Simulation summary

According to MS-B86bl, TaMoAsP [Imm2] (ε_[100] = +1.5%, uniaxial) has an electronic density of states near the Fermi level (within about 0.2 eV) of 0.374 states/eV per atom and a Fermi velocity averaged over the Fermi surface of 4.907 10⁵ m/s.
According to r2SCAN, Ag2CuSbTe4 [I-4] has a ΔE_f of -0.07 eV atom⁻¹.